DFT results

Formula & Space group & Case & Functional & Result \\
\hline
MoSi2-type Ti2Zn (0 0 1) surface & - & 21.4 Å film & DFT-PBE & near-Fermi-level density of states (DOS, window half-width ≈ 0.2 eV) 1.191 states/eV per atom \\
Mn2SbPSe6 & R3, rhombohedral & - & DFT-r2SCAN & near-Fermi-level density of states (DOS, window half-width ≈ 0.2 eV) 0.291 states/eV per atom; spin polarisation near the Fermi level 98.05 %; largest local spin magnetic moment μ_spin 4.052 Bohr magnetons \\
Sc3Cd & P63/mmc & (0001) surface, 15.6 Å film & WC & near-Fermi-level density of states (DOS, window half-width ≈ 0.2 eV) 1.701 states/eV per atom \\
FeI2 & P-3m1, trigonal & nanosheet, 3 layers & DFT (LDA) & near-Fermi-level density of states (DOS, window half-width ≈ 0.2 eV) 1.409 states/eV per atom; spin polarisation near the Fermi level -99.74 %; largest local spin magnetic moment μ_spin 3.415 Bohr magnetons \\
alpha-Th (1 1 0) surface & - & 5.3 Å film & WC & near-Fermi-level density of states (DOS, window half-width ≈ 0.2 eV) 2.069 states/eV per atom \\
Ti4CS (1 0 0) surface & I-4m2, tetragonal & 6.7 Å film & DFT-PBEsol & near-Fermi-level density of states (DOS, window half-width ≈ 0.2 eV) 0.836 states/eV per atom \\
PdTa2Se5 & Cmcm, orthorhombic & nanosheet, 1 layer & PBE+D3(BJ) & near-Fermi-level density of states (DOS, window half-width ≈ 0.2 eV) 0.209 states/eV per atom \\
AlB2-type HfB2 (11-20) surface & P6/mmm, hexagonal & 9.4 Å film & DFT-r2SCAN & near-Fermi-level density of states (DOS, window half-width ≈ 0.2 eV) 0.440 states/eV per atom \\
Li2AuP & P63/mmc & (0001) surface, 15.6 Å film & DFT-PBE & near-Fermi-level density of states (DOS, window half-width ≈ 0.2 eV) 0.075 states/eV per atom \\
TaAsBr & R3m, rhombohedral & nanosheet, 1 layer & PBE+D3(BJ) & near-Fermi-level density of states (DOS, window half-width ≈ 0.2 eV) 1.047 states/eV per atom \\
TaC (1 1 0) surface & F-43m, cubic & 15.3 Å film & DFT-PBEsol & near-Fermi-level density of states (DOS, window half-width ≈ 0.2 eV) 0.364 states/eV per atom \\
Y2AlSnGe2 (1 0 0) surface & C2/m, monoclinic & 20.8 Å film & DFT-PBE & near-Fermi-level density of states (DOS, window half-width ≈ 0.2 eV) 0.444 states/eV per atom \\